Simulation summary

| Formula | System | Method | Remark | 0/-1 trap level above the valence band edge of 4H-SiC [eV] |
|---|---|---|---|---|
| interstitial C near the interface of SiO2 on 4H-SiC(1-100) | 0.9 Å into the 4H-SiC from interface 1, bonded to 3 C at charge +2, bonded to 3 C + 1 Si at charge -4 | HISS | one site in one model; a metastable level in HSE06; includes a wider rearrangement of the stack; the defect moves or rebonds away from this site; the same calculation in HSE06 missed its lab check | 3.28 |